Computed values

crystal; system; theory; remark; result
SiH3(NEt2) adsorbed on amorphous SiO2 with 4.1 OH per nm²; coverage 0.69 per nm², intact; ωB97M-V//r²SCAN+rVV10; "the same calculation in r2SCAN+rVV10 missed its lab check; one small patch, and a learned potential made the glass; the surface is metastable, as it has a lower form"; adsorption energy E_ads (negative = exothermic) -0.92 eV
non-crystalline InGaZnO4 formed by cooling at 270 kelvin per picosecond; "O atom (bonded to 1 In, 1 Ga and 2 Zn; 3.40 Å from the defect) at an O vacancy (charge +2; the missing O was bonded to 1 Ga and 2 Zn; nearest metals Ga at 2.0 Å, Ga at 3.0 Å, Zn at 3.0 Å, Zn at 3.0 Å and Ga at 3.1 Å)"; r²SCAN; "not checked against measurements; a learned potential made the glass; includes a lasting rearrangement of the glass; without the cell's charged background, about 0.2 eV higher per unit of positive charge; with the core hole its sign may differ"; "initial-state chemical shift of the O 1s binding energy from its mean in the defect-free film -0.06 eV; defect-induced initial-state shift in the O 1s binding energy of the same atom 0.08 eV"
F(ads) on amorphous HfO2, OH coverage 6.7 groups/nm²; adsorbate density 0.84 nm^-2; rev-vdW-DF2//r²SCAN+rVV10; "not checked against measurements; one small patch, and a learned potential made the glass"; "adsorption energy E_ads (negative = exothermic) -3.08 eV; adsorption energy using one-half the total energy of free F2 as the zero -1.91 eV"